First-principles data

Task: estimate the hybrid DFT (HSE06) result for distorted antiperovskite Ca₃AsN.
Answer: theoretical smallest direct gap 1.70 eV

Task: estimate the DFT (r2SCAN) result for yttrium nickel silicide (Y₃Ni₂Si₂) (space group Pbcm) (spin polarization neglected).
Answer: E_f -0.74 eV/atom

Q: What does AFQMC on cohesion (against r2SCAN) give for tetragonal zinc fluoride?
A: The AFQMC correction to the cohesive energy is -0.02 eV/atom.

Task: estimate the DFT (r2SCAN) result for molybdenum nitride (Mo₄N₃) (space group Imm2).
Answer: calculated density 9.31 g/cc, E_compound − E_competing phases 4 meV atom⁻¹, cohesive energy E_c 5.73 eV/atom and density of states at the Fermi level 0.41 per eV per atom